Calculated properties

Formula  Space group  System  Theory  Remark  Result
vanadium selenide (VSe5)  Cmcm, #63  -  MS-B86bl  doubtful: the k-mesh, or the interpolation on it, may be too coarse  density of states within about 0.4 eV of the Fermi energy 0.151 states/eV per atom
magnesium lead fluoride (MgPbF6)  R-3, #148  (11-20) slab, thickness t = 5.3 Å  HSE12  -  computed smallest valence-to-conduction band gap at the same k-point 5.376 eV
wadsleyite (Mg2SiO4)  -  Zn-for-Si substitution, site fraction 1/4  TASK  -  total spin moment per cell 1.997 μB; maximum site-projected spin moment 0.451 μB
Sr2PtNSb  P4/mmm  -  HSE06 hybrid DFT  -  density of states within about 0.4 eV of the Fermi energy 0.209 states/eV per atom
intermetallic Cs4TlBi3  Pmm2, #25  neutral vacant Bi site (site 2 of 3), 32-atom simulation cell, with respect to the elemental phases  r²SCAN+rVV10  -  energy of formation 1.82 eV
intermetallic BaAu4In6  P-6m2, #187  neutral H interstitial, 33-atom simulation cell, with respect to the elemental phases  HSE06 hybrid DFT  doubtful: it includes the strain energy of another functional's geometry  energy of formation 0.59 eV
tungsten arsenide (WAs2)  C2/m, #12  Sn-for-W substitution, 16.7% Sn-doped  MS-PBEl  -  density of states within about 0.4 eV of the Fermi energy 0.460 states/eV per atom
intermetallic CoCu4  -  thin (0001)-oriented layer, film thickness ~10 Å, {111}-oriented with respect to the parent cubic axes, Fe in place of the outermost Cu  HSE06 hybrid DFT  -  net spin moment 1.61 Bohr magnetons per atom